DFT results

formula  space group  system  theory  remark  result
HfO2 (hafnium oxide)  #29  point defect P(i), ground-state configuration along the migration path  DFT-PBEsol  a rival form or path lies close; not checked against measurements  lowest eigenvalue of the elastic dipole tensor in charge state -1, with the Fermi level at the VBM (positive for lattice expansion) 18.0 eV; intermediate principal value of the force dipole tensor (elastic dipole, positive for dilation of the crystal) in the -1 charge state, EF at the valence band top 32.3 eV; largest principal elastic dipole component, q = -1, Fermi level referenced to and set at the VBM (positive sign for lattice dilation) 36.8 eV
low-density non-crystalline InGaZnO4 (mass density 4.75 g/cm³)  -  O atom (bonded to 1 In, 1 Ga and 1 Zn at 1.86 to 2.05 Å), defect-free, melt-quenched sample 2  LAK on r²SCAN geometries  such values missed their lab check; a learned potential made the glass  C_Q(¹⁷O) 4.28 MHz
amorphous In-Ga-Zn oxide (In:Ga:Zn = 2:3:1)  -  O atom (bonded to 2 Ga and 1 Zn at 1.84 to 1.94 Å), defect-free, quenched sample 1  DFT (r2SCAN)  such values missed their lab check; a learned potential made the glass  C_Q(¹⁷O) 4.69 MHz; EFG asymmetry parameter η 0.53
CO2/t-MoSi2(112) (Si-terminated)  -  -  optB88-vdW//rev-vdW-DF2  the same calculation in rev-vdW-DF2 missed its lab check on binding energies  free energy of adsorption with harmonic vibrational contributions at 200 °C and 10 Pa 0.37 eV; free energy of adsorption with harmonic vibrational contributions at 300 °C and 10 Pa 0.62 eV; free energy of adsorption with harmonic vibrational contributions at 400 °C and 10 Pa 0.87 eV
reaction TiCp2* → Ti(cyclo[CCHCHCHCH])(Cp)* + H* on N/Ti-terminated TiN(100)  -  -  rev-vdW-DF2  this method puts whole depositions too far uphill  reaction energy E_rxn, non-interacting separate adsorbates 0.33 eV
amorphous In-Ga-Zn-O (In:Ga:Zn = 5:1:3)  -  In atom (bonded to 5 O at 2.01 to 2.53 Å), defect-free, melt-quenched sample 4  r²SCAN with semicore states  such values missed their lab check, which had only other elements; a learned potential made the glass  QCC C_Q for In-115 189 MHz
interstitial H atom in the vicinity of the a-HfO2/a-In2O3 interface  -  host a-In2O3, depth from interface 2: 1.7 Å, bonded neighbors: 1 O at q = +1, 2 In at q = -1  DFT (r2SCAN)  one site in one model; one charge is only metastable; the same calculation in HSE06 missed its lab check  thermodynamic charge-state transition energy (+1/-1) measured from the valence band top of amorphous In2O3 2.97 eV
SiC  #186  4H structure, (11-20)[0001] shear strain applied, other strain components free to relax  RPBE  the same calculation in r2SCAN missed its lab check; in r2SCAN an instability sets in before the peak  ideal shear strength (first maximum of the true stress) 40.7 GPa
reaction Mo(HN(CH3)2)(N(CH3)2)2(NH)* → Mo(N(CH3)2)2(NH)* + HN(CH3)2* on Mo/N-terminated β-Mo2N(001)  -  -  harmonic transition-state theory on r²SCAN+rVV10//rev-vdW-DF2  the same calculation in rev-vdW-DF2 missed its lab check on barriers; the barrier may be too low, as DFT didn't follow the whole path  log10 of the forward rate coefficient in s⁻¹ at 200 °C 3.1; log10 of the forward rate coefficient in s⁻¹ at 300 °C 5.1; log10 of the forward rate coefficient in s⁻¹ at 400 °C 6.5; lg(k_rev/s⁻¹) at 300 °C, site-normalised, unit coverages 1.6
gas-phase silyl group transfer between Co(CH2CHCH2)(CO)3 and SiH2Cl2 producing Co(SiHCl2)(CO)3 and CH3CHCH2  -  -  ωB97M-V//ωB97X-D3(BJ)  not checked against measurements  enthalpy change from reactants to products at 298 K 16.1 kJ mol⁻¹; Gibbs free energy of the products relative to the reactants at 100 °C and 1 bar 8.0 kJ mol⁻¹; Gibbs free energy of the products relative to the reactants at 200 °C and 1 bar 6.2 kJ mol⁻¹; Gibbs free energy of the products relative to the reactants at 300 °C and 1 bar 4.5 kJ mol⁻¹; Gibbs free energy of the products relative to the reactants at 400 °C and 1 bar 2.9 kJ mol⁻¹
the reaction CCHC* → CHC* + C* on Rh(211)  -  -  r²SCAN+rVV10//rev-vdW-DF2  the same calculation in rev-vdW-DF2 missed its lab check; the slab's lower magnetic state isn't used  activation energy from the adsorbed reactant 1.00 eV
Mo–Xe pair (neutral atoms, isolated)  -  head-on approach along the lowest potential curve found, at the stated c.m. energy  scalar-relativistic LDA  not checked against measurements  apsis of the collision at 1000 eV 0.711 Å; apsis of the collision at 3000 eV 0.510 Å
the gas-phase dissociative electron attachment e⁻ + HfOF2 → HfOF + F⁻  -  -  CCSD(T)//ωB97X-D3(BJ)  not checked against measurements  thermochemical threshold at 0 K 3.00 eV
amorphous In-Ga-Zn-O (In:Ga:Zn = 1:1:2)  -  Zn atom (bonded to 4 O; 2.85 Å from the defect) at interstitial H (charge +1; as a hydroxyl; nearest metals Zn at 2.5 Å, Zn at 2.6 Å, In at 2.8 Å, Zn at 2.8 Å and Zn at 2.9 Å)  HSE06 on r²SCAN geometries  such values missed their lab check; a learned potential made the glass  C_Q (e²qQ/h) of ⁶⁷Zn 28.3 MHz
RhCl(PF3)2 + SiH2Cl2 → RhH(PF3)2 + SiHCl3 (gas-phase ligand exchange)  -  -  ωB97M-V//ωB97X-D3(BJ)  not checked against measurements  enthalpy change from reactants to products at 298 K -3.9 kJ mol⁻¹; Gibbs free energy of the products relative to the reactants at 100 °C and 1 bar -4.4 kJ mol⁻¹; Gibbs free energy of the products relative to the reactants at 200 °C and 1 bar -5.1 kJ mol⁻¹; Gibbs free energy of the products relative to the reactants at 300 °C and 1 bar -6.0 kJ mol⁻¹; Gibbs free energy of the products relative to the reactants at 400 °C and 1 bar -7.0 kJ mol⁻¹
interstitial O in a stack of amorphous SiO2 between Mo(110) electrodes with 1.8 more O per nm²  -  in the electrode, 3.3 Å from interface 1, 8.9×10¹³ cm⁻²  DFT-PBEsol  one site in one model; includes a wider rearrangement of the stack; only its sign was checked against measurements  electron injection barrier shift (positive = EWF increase) -0.06 eV
gaseous RuCl2(OH)  -  name: dichloro(hydroxo)ruthenium  ωB97M-V//ωB97X-D3(BJ)  a ground state's spin is unsure  E(cation, optimized) − E(cation, neutral geometry) -0.47 eV; energy of the optimised anion relative to the vertically formed anion -0.50 eV
YAG (Y3Al5O12)  #230  point defect Ta(i)  DD-RSH-CAM  a lower state may be missing; spin-orbit coupling matters here, and is left out; less sure for a partly filled d or f shell; the host's gap may be too wide; this method missed its lab check  (−1/+1) thermodynamic transition level above the valence band edge 7.21 eV; (−1/+1) thermodynamic transition level below the conduction band edge 0.88 eV
H-terminated Si(111) except at the reaction site  -  reaction SiH3Cl(g) → SiH2Cl* + H* (dissociative adsorption) at two neighbouring top atoms (bare Si and bare Si), 1.15 nm² surface cell  HSE06-D3(BJ)//r²SCAN+rVV10  not checked against measurements  E_ads before reaction (negative = bound) -0.42 eV; reaction energy relative to the separated reactants -2.70 eV
clean Ir(111)  -  surface Ir atom (bonded to 9 Ir, and to Cl of the adsorbate; level with the adsorbate-free surface's top heavy atom; one of 3 alike) beside reacted HCl (split into Cl (on Ir) and H (on Ir)), adsorbed at a surface density of 0.98 × 10¹⁴ per cm²  r²SCAN+rVV10  other products may be lower  shortest Ir-Ir bond distance 2.63 Å; max. Ir-Ir bond distance 2.80 Å; surface–adsorbate Ir–Cl bond length 2.48 Å
wurtzite AlN  P63mc  C on N's site next to a vacancy of N, in the lowest form on its migration path  DFT-PBEsol  a rival form or path lies close; not checked against measurements  relaxation volume ΔV_rel of the 0 charge state 2.4 Å^3
solid Ga(C5H10NOS)(Et)2 (C5H10NOS has SMILES CCN(CC)C(=O)[S-])  -  hypothetical P21/c molecular crystal with 4 formula units in the primitive cell, packing taken from the In analog  rev-vdW-DF2  -  density 1.485 g/cc; unique-axis lattice constant 8.058 Å
the aqueous cleavage of the Hf-O bond of HfF3-OSi(OH)3 (a cluster model of a silicate of Hf) by HCl  -  3 further explicit waters, etchant at 1 mol/L, its parts already together, a path on which the metal first binds the new group  PBE0-D3(BJ)/SMD//B3LYP-D4  this method missed its lab check; the change with temperature is unreliable; the metal has fewer neighbors than in many solids, so may react far more easily than its film; the metal may hold too few waters; ωB97M-V's barriers on metals are below measured ones; forms with a further bridge, which can be much lower, were left out  common logarithm of the transition-state theory (TST) rate per bond per second with 1 molar pre-associated etchant at 80 °C 7.9
Co at the Σ11 (113) symmetric tilt boundary about [1-10] in fcc Cu  -  occupying Cu lattice sites, 3.14 solutes per nm²  r²SCAN + Landauer transport  this method missed its lab check on pure metals' clean boundaries; the solute hardly binds there; the solute's site lies off the boundary plane; the functionals differ widely on the added resistance; what a magnetic solute adds depends strongly on the functional; may not be converged  spin-resolved specific resistance (spin up) 0.137 fΩ m²; specific resistance, ↓ spin channel only 0.382 fΩ m²
TiSi2 (titanium silicide)  #70  0.2 at.% Ti-rich, lattice parameters ordered a < b < c  r²SCAN + dilute-defect thermodynamics  this method missed its lab check on diffusion in compounds; a lower path may exist  effective activation energy for divacancy-mediated diffusion along the c axis at 300 °C (formation + migration) 6.90 eV
β-Si3N4 (0001) with surface densities of 6.0 nm⁻² for NH2 and 6.0 nm⁻² for NH  -  adsorbed product of the step N-Hf(NH2)2(NEtMe)* + NH3 → N-Hf(NH2)3* + HNEtMe (earlier: Hf(NEtMe)4 binds at N-H and loses NEtMe as HNEtMe, then NH3 replaces the grafted group's NEtMe with NH2, releasing HNEtMe (twice)), adsorbed at a surface density of 0.67 × 10¹⁴ per cm²  r²SCAN on r²SCAN+rVV10 geometries  the product may have lower forms  vacuum level (VL) shift due to the adsorbate, referenced to the adsorbate-free surface 0.44 eV
gas-phase conversion of NiCl2 to Ni(HCOO)Cl via protonolysis by HCOOH with release of HCl  -  -  CCSD(T)//ωB97X-D3(BJ)  the same calculation in ωB97M-V missed its lab check on activation energies  activation enthalpy at 298 K relative to the separated reactants on the triplet surface -28.7 kJ mol⁻¹
gaseous RuH(N(SiH3)2)(C2H5)Cp(CO)  -  -  ωB97X-D3(BJ)  a species has a lower, rearranged form  magnitude of the dipole moment 5.60 D
gaseous Sn(OMe)3⁻  -  singlet, anion of: trimethoxotin  ωB97X-D3(BJ)  -  tin–oxygen distance (centre to ligand) 2.063 Å; O–Sn–O interatomic angle 96 °
monoclinic (P21/c) Hf0.5Zr0.5O2 with Nb on 12.5% of the cation sites and compensating vacancies on 3.12% of the cation sites  -  stress-free, one quasi-random Zr14Hf13Nb4O64 cell  r²SCAN+rVV10  not checked against measurements  Hill-averaged bulk modulus 170 GPa; G_VRH 92 GPa
Ba-Ir-In compound BaIr2In9  #191  r2SCAN-optimized geometry  LAK  -  ρ₀λ product along a (constant mean free path approximation) 49.2 ×10⁻¹⁶ Ω m²; product of bulk resistivity and electron mean free path for current along c, with constant mean free path 34.0 ×10⁻¹⁶ Ω m²; ρλ (constant λ, from direction-averaged σ) 42.8 ×10⁻¹⁶ Ω m²
bare W(110)  -  (3-aminopropyl)triethoxysilane adsorbed, 1.13 nm² cell, gas at 10 Pa  transition-state theory on optB88-vdW//r²SCAN+rVV10  not checked against measurements  log10 θeq of the intact molecule at 250 °C, neglecting reactions 0.0